| Crystal | System | Functional | Remark | Average Bader charge per Ge atom [e] | Average Bader charge per Hf atom [e] | Average Bader charge per Zr atom [e] | Average Bader charge per O atom [e] |
|---|---|---|---|---|---|---|---|
| germanium-doped tetragonal-phase Hf₀.₅Zr₀.₅O₂ (P42/nmc), doping level 25% of cation sites | stress-free, one quasi-random Hf12Zr12Ge8O64 cell | r2SCAN+rVV10 | the tetragonal cell is distorted, and is tetragonal only on average | 2.52 | 2.73 | 2.69 | -1.33 |